Computed values

crystal & symmetry & functional & refractive index at long wavelengths & electronic permittivity & refractive index at 589 nm & birefringence at long wavelengths & birefringence at 589 nm & onset of direct absorption at 1 per μm [eV] \\
\hline
monoclinic Br$_6$K$_2$Ru & No. 12 & r2SCAN+rVV10 shifted to the HSE06 gap & 2.17 & 4.72 & 2.47 & 0.132 & 0.344 & 2.44 \\